First-principles data

According to r²SCAN+rVV10, CsScTe2 in R-3m has a formation energy from the elements of -1.48 eV atom⁻¹.

At the G₀W₀@r²SCAN level, Mg4PCl5 in C2/m (start: r²SCAN) shows a lowest direct r2SCAN+G0W0 bandgap of 3.95 eV and an E_g,dir − E_g (G0W0 on r2SCAN) of 0.00 eV.

At the DFT (r2SCAN) level, InGaO3 II shows a formation energy from the elements of -1.97 eV atom⁻¹.

At the DFT (r2SCAN) level, RbBaF3 in Pnma shows a calculated density of 4.05 g/cm^3, an energy relative to competing phases of 77 meV/atom and a cohesive energy E_c of 4.67 eV atom⁻¹.

According to DFT (r2SCAN), LaPtGa in Pnma has a formation energy from the elements of -1.12 eV atom⁻¹.

At the DFT (r2SCAN) level, RaPdP in P2_1/c shows a calculated density of 7.58 g/cm^3, an energy relative to competing phases of -104 meV/atom and a cohesive energy E_c of 3.98 eV atom⁻¹.

According to DFT (r2SCAN), Hf6Hg4C5 in R-3m has a cell volume per atom of 15.9 Å^3/atom.

At the PBE level, the Pd3Cu/Re(0001) slab strained by −0.3% and held at 180 °C shows a lowest ΔE for place exchange with the second layer of 0.99 eV, an adsorption energy (ΔE_ads) for CO of -1.38 eV, an adsorbate–substrate stretch frequency of on-top CO of 415 1/cm and a wavenumber of the C–O stretching vibration of CO adsorbed atop of 2045 1/cm.